Computed values

With r²SCAN, we obtain for Fe3Co (P4/mmm) a μ_0M (r2SCAN) of 2.49 T.

Calculations on tetragonal Fe2MnGa (I4/mmm) with r²SCAN yield a μ_0M (r2SCAN) of 2.01 T, a magnetocrystalline anisotropy field from self-consistent r2SCAN calculations of 0.6 T, a theoretical limit of the maximum energy product (self-consistent r2SCAN) of 666 kJ/m³ and a hardness parameter κ from self-consistent r2SCAN calculations of 0.38.

Calculations on tetragonal potassium ozonide (I4/mcm) with r²SCAN yield a μ_0M (r2SCAN) of 0.00 T.

With r²SCAN, we obtain for tetragonal Mn2Pd3 (I4/mmm) a μ_0M (r2SCAN) of 0.00 T.